Calculated properties

Crystal; Symmetry; Case; Method; Remark; Result
Pt3Al; P4/mbm; r2SCAN structure; HSE; -; "ballistic conductance per area (across the (001) plane) 0.408 ×10¹⁵ S/m²; ballistic conductance per area (across the (100) plane) 0.546 ×10¹⁵ S/m²; ballistic conductance per area (across the (110) plane) 0.557 ×10¹⁵ S/m²; ballistic conductance per area (across the (101) plane) 0.530 ×10¹⁵ S/m²; ballistic conductance per area (across the (111) plane) 0.540 ×10¹⁵ S/m²"
Pd2In3; P-3m1; -; HSE; not checked against measurements; "ballistic conductance per area (across the (0001) plane) 0.431 ×10¹⁵ S/m²; ballistic conductance per area (across the (10-10) plane) 0.549 ×10¹⁵ S/m²; ballistic conductance per area (across the (11-20) plane) 0.534 ×10¹⁵ S/m²; ballistic conductance per area (across the (10-11) plane) 0.526 ×10¹⁵ S/m²; ballistic conductance per area (mean over all planes) 0.516 ×10¹⁵ S/m²"
SrAl2Ge2; P-3m1; r2SCAN-optimized geometry; r²SCAN; "its Fermi surface is small, so slight doping could change this greatly; it has a gap, or nearly one, in some functional, so may be no metal"; "ballistic conductance per area (across the (0001) plane) 0.0171 ×10¹⁵ S/m²; ballistic conductance per area (across the (10-10) plane) 0.0322 ×10¹⁵ S/m²; ballistic conductance per area (across the (11-20) plane) 0.0326 ×10¹⁵ S/m²; ballistic conductance per area (across the (10-11) plane) 0.0302 ×10¹⁵ S/m²"
Lu4Ni13C4; Cmmm; r2SCAN cell and atomic positions, with b > a > c; HSE; -; "ballistic conductance per area (across the (001) plane) 0.230 ×10¹⁵ S/m²; ballistic conductance per area (across the (100) plane) 0.290 ×10¹⁵ S/m²; ballistic conductance per area (across the (010) plane) 0.250 ×10¹⁵ S/m²; ballistic conductance per area (across the (110) plane) 0.301 ×10¹⁵ S/m²; ballistic conductance per area (across the (101) plane) 0.242 ×10¹⁵ S/m²; ballistic conductance per area (across the (011) plane) 0.242 ×10¹⁵ S/m²"
hexagonal ReB2; P63/mmc; r2SCAN structure; HSE; -; "ballistic conductance per area (across the (0001) plane) 0.846 ×10¹⁵ S/m²; ballistic conductance per area (across the (10-10) plane) 0.434 ×10¹⁵ S/m²; ballistic conductance per area (across the (11-20) plane) 0.425 ×10¹⁵ S/m²; ballistic conductance per area (across the (10-11) plane) 0.550 ×10¹⁵ S/m²"
Cu2Al3; P-3m1; r2SCAN-optimized geometry; HSE; -; "ballistic conductance per area (across the (0001) plane) 0.552 ×10¹⁵ S/m²; ballistic conductance per area (across the (10-10) plane) 0.573 ×10¹⁵ S/m²; ballistic conductance per area (across the (11-20) plane) 0.564 ×10¹⁵ S/m²; ballistic conductance per area (across the (10-11) plane) 0.565 ×10¹⁵ S/m²"
Y5Si3C; P63/mcm; r2SCAN-optimized geometry; r²SCAN; -; "ballistic conductance per area (across the (0001) plane) 0.385 ×10¹⁵ S/m²; ballistic conductance per area (across the (10-10) plane) 0.148 ×10¹⁵ S/m²; ballistic conductance per area (across the (11-20) plane) 0.147 ×10¹⁵ S/m²; ballistic conductance per area (across the (10-11) plane) 0.310 ×10¹⁵ S/m²"
D019 Al3Y; P63/mmc; -; r²SCAN with spin–orbit coupling; not checked against measurements; "ballistic conductance per area (across the (0001) plane) 0.566 ×10¹⁵ S/m²; ballistic conductance per area (across the (10-10) plane) 0.308 ×10¹⁵ S/m²; ballistic conductance per area (across the (11-20) plane) 0.317 ×10¹⁵ S/m²; ballistic conductance per area (across the (10-11) plane) 0.485 ×10¹⁵ S/m²; ballistic conductance per area (mean over all planes) 0.416 ×10¹⁵ S/m²"
SrPtIn; Pnma; r2SCAN structure, axes b < a < c; GGA-PBEsol; -; "ballistic conductance per area (across the (001) plane) 0.321 ×10¹⁵ S/m²; ballistic conductance per area (across the (100) plane) 0.352 ×10¹⁵ S/m²; ballistic conductance per area (across the (010) plane) 0.504 ×10¹⁵ S/m²; ballistic conductance per area (across the (110) plane) 0.491 ×10¹⁵ S/m²; ballistic conductance per area (across the (101) plane) 0.337 ×10¹⁵ S/m²; ballistic conductance per area (across the (011) plane) 0.471 ×10¹⁵ S/m²"
fcc Ir; Fm-3m; r2SCAN-optimized geometry; r²SCAN with spin–orbit coupling; -; "ballistic conductance per area (across the (001) plane) 1.91 ×10¹⁵ S/m²; ballistic conductance per area (across the (110) plane) 1.91 ×10¹⁵ S/m²; ballistic conductance per area (across the (111) plane) 1.79 ×10¹⁵ S/m²"
Lu3Ru; Pnma; r2SCAN cell and atomic positions, with b > a > c; LAK; -; "ballistic conductance per area (across the (001) plane) 0.176 ×10¹⁵ S/m²; ballistic conductance per area (across the (100) plane) 0.159 ×10¹⁵ S/m²; ballistic conductance per area (across the (010) plane) 0.245 ×10¹⁵ S/m²; ballistic conductance per area (across the (110) plane) 0.193 ×10¹⁵ S/m²; ballistic conductance per area (across the (101) plane) 0.172 ×10¹⁵ S/m²; ballistic conductance per area (across the (011) plane) 0.194 ×10¹⁵ S/m²"
rock-salt TiN; Fm-3m; -; r²SCAN (VASP); not checked against measurements; "ballistic conductance per area (across the (001) plane) 1.12 ×10¹⁵ S/m²; ballistic conductance per area (across the (110) plane) 1.26 ×10¹⁵ S/m²; ballistic conductance per area (across the (111) plane) 1.32 ×10¹⁵ S/m²; ballistic conductance per area (mean over all planes) 1.25 ×10¹⁵ S/m²"
BaCuSb; P63/mmc; r2SCAN-optimized geometry; GGA-PBEsol; "without dispersion, so weakly bound layers or chains may lie too far apart; it has a gap, or nearly one, in some functional, so may be no metal"; "ballistic conductance per area (across the (0001) plane) 0.0328 ×10¹⁵ S/m²; ballistic conductance per area (across the (10-10) plane) 0.0569 ×10¹⁵ S/m²; ballistic conductance per area (across the (11-20) plane) 0.0572 ×10¹⁵ S/m²; ballistic conductance per area (across the (10-11) plane) 0.0545 ×10¹⁵ S/m²"
ZrIr; Cmcm; r²SCAN meta-GGA geometry, axes labelled b, c, a from longest to shortest; LAK; -; "ballistic conductance per area (across the (001) plane) 0.348 ×10¹⁵ S/m²; ballistic conductance per area (across the (100) plane) 0.615 ×10¹⁵ S/m²; ballistic conductance per area (across the (010) plane) 0.192 ×10¹⁵ S/m²; ballistic conductance per area (across the (110) plane) 0.608 ×10¹⁵ S/m²; ballistic conductance per area (across the (101) plane) 0.550 ×10¹⁵ S/m²; ballistic conductance per area (across the (011) plane) 0.342 ×10¹⁵ S/m²"
Ta2AlC MAX phase; P63/mmc; r2SCAN-optimized geometry; r²SCAN; -; "ballistic conductance per area (across the (0001) plane) 0.240 ×10¹⁵ S/m²; ballistic conductance per area (across the (10-10) plane) 0.639 ×10¹⁵ S/m²; ballistic conductance per area (across the (11-20) plane) 0.656 ×10¹⁵ S/m²; ballistic conductance per area (across the (10-11) plane) 0.631 ×10¹⁵ S/m²"
Ni3Sn; Pmmn; in the setting with a < b; r²SCAN with spin–orbit coupling; not checked against measurements; "ballistic conductance per area (across the (001) plane) 0.749 ×10¹⁵ S/m²; ballistic conductance per area (across the (100) plane) 0.756 ×10¹⁵ S/m²; ballistic conductance per area (across the (010) plane) 0.658 ×10¹⁵ S/m²; ballistic conductance per area (across the (110) plane) 0.750 ×10¹⁵ S/m²; ballistic conductance per area (across the (101) plane) 0.805 ×10¹⁵ S/m²; ballistic conductance per area (across the (011) plane) 0.693 ×10¹⁵ S/m²"
Cd3In; Pm-3m; r2SCAN-optimized geometry; r²SCAN with spin–orbit coupling; the lattice has imaginary phonons at 295 K in one or more functionals; "ballistic conductance per area (across the (001) plane) 0.874 ×10¹⁵ S/m²; ballistic conductance per area (across the (110) plane) 0.869 ×10¹⁵ S/m²; ballistic conductance per area (across the (111) plane) 0.857 ×10¹⁵ S/m²"
Ba2Pd5Ge4; Cmce; r2SCAN cell and atomic positions, with b > a > c; GGA-PBEsol; -; "ballistic conductance per area (across the (001) plane) 0.318 ×10¹⁵ S/m²; ballistic conductance per area (across the (100) plane) 0.254 ×10¹⁵ S/m²; ballistic conductance per area (across the (010) plane) 0.185 ×10¹⁵ S/m²; ballistic conductance per area (across the (110) plane) 0.231 ×10¹⁵ S/m²; ballistic conductance per area (across the (101) plane) 0.311 ×10¹⁵ S/m²; ballistic conductance per area (across the (011) plane) 0.300 ×10¹⁵ S/m²"
tetragonal WSi2; I4/mmm; -; HSE; not checked against measurements; "ballistic conductance per area (across the (001) plane) 0.119 ×10¹⁵ S/m²; ballistic conductance per area (across the (100) plane) 0.120 ×10¹⁵ S/m²; ballistic conductance per area (across the (110) plane) 0.124 ×10¹⁵ S/m²; ballistic conductance per area (across the (101) plane) 0.134 ×10¹⁵ S/m²; ballistic conductance per area (across the (111) plane) 0.129 ×10¹⁵ S/m²; ballistic conductance per area (mean over all planes) 0.133 ×10¹⁵ S/m²"
Li7Ge2; Cmmm; r2SCAN cell and atomic positions, with b > a > c; HSE; -; ballistic conductance per area (across the (111) plane) 0.199 ×10¹⁵ S/m²
CsCl-type PdCu; -; r2SCAN-optimized geometry; HSE; -; "ballistic conductance per area (across the (001) plane) 0.670 ×10¹⁵ S/m²; ballistic conductance per area (across the (110) plane) 0.567 ×10¹⁵ S/m²; ballistic conductance per area (across the (111) plane) 0.596 ×10¹⁵ S/m²"
CsCl-type ScAl; -; -; LAK; not checked against measurements; "ballistic conductance per area (across the (001) plane) 0.370 ×10¹⁵ S/m²; ballistic conductance per area (across the (110) plane) 0.376 ×10¹⁵ S/m²; ballistic conductance per area (across the (111) plane) 0.370 ×10¹⁵ S/m²; ballistic conductance per area (mean over all planes) 0.373 ×10¹⁵ S/m²"
Mn5Si3-type Y5Si3; -; r2SCAN-optimized geometry; r²SCAN with spin–orbit coupling; -; "ballistic conductance per area (across the (0001) plane) 0.197 ×10¹⁵ S/m²; ballistic conductance per area (across the (10-10) plane) 0.161 ×10¹⁵ S/m²; ballistic conductance per area (across the (11-20) plane) 0.160 ×10¹⁵ S/m²; ballistic conductance per area (across the (10-11) plane) 0.191 ×10¹⁵ S/m²"
YPd2Ge; Pnma; r2SCAN-relaxed structure, c < b < a; r²SCAN with spin–orbit coupling; -; ballistic conductance per area (across the (111) plane) 0.219 ×10¹⁵ S/m²